Simulation summary

1. LiSbO3 [R-3c]: r2SCAN+SOC CBM effective mass 0.50 m_0
2. Na2Rb2TeSe [Imma]: DFT (r2SCAN) CBM effective mass 0.29 m_0
3. CdAl4Sb4Se [R3m], +1.2% uniaxial strain along [11-20]: DFT-LDA CBM effective mass 0.09 m_0
4. sodium silver cobalt chloride (Na2AgCoCl6) [P-3m1]: DFT (PBEsol) CBM effective mass 1.49 m_0
5. In4GaPAs4 [Imm2]: DFT (r2SCAN) (remark: doubtful: the gap is so narrow that the bands may be inverted) CBM effective mass 0.02 m_0
6. SrGeS2 [P4/mmm]: GAM CBM effective mass 0.21 m_0
7. LaYbSe2S [Cmc21], uniaxially strained by +1.5% along [010]: DFT (PBEsol) CBM effective mass 0.55 m_0
8. Be2Si2P3As [Pm], P1 ordering, 50% unlike pairs: r2SCAN+rVV10 (remark: doubtful: the gap is so narrow that the bands may be inverted) CBM effective mass 0.26 m_0
9. CBr2Se4 [Pna21], uniaxially strained by -1.5% along [010]: r2SCAN+D3(BJ) (remark: doubtful: it relaxed to a cell whose proportions differ from the given one's by over 8%) CBM effective mass 0.51 m_0
10. β-O [R-3m], (0001) biaxial strain, ε = +1%: HSEsol CBM effective mass 2.69 m_0
11. Ag2POF5 [Imm2]: DFT (PBEsol) CBM effective mass 0.56 m_0
12. La-Li-Bi compound La3Li3Bi4 [I-43d]: DFT (r2SCAN) CBM effective mass 0.40 m_0
13. CAtN [R3m]: DFT-LDA (remark: doubtful) CBM effective mass 0.87 m_0
14. CsTaAs2O8 [C2/m], (010) biaxial strain, ε = -1%: DFT (PBEsol) CBM effective mass 0.95 m_0
15. Cs6TeSO8F2 [F-43m], +1.5% biaxial strain in the (111) plane: DFT (PBEsol) CBM effective mass 0.89 m_0
16. cadmium zinc selenide (Cd5Zn2Se7) [R3m], (0001) biaxial strain, ε = +1.5%: DFT (r2SCAN) CBM effective mass 0.10 m_0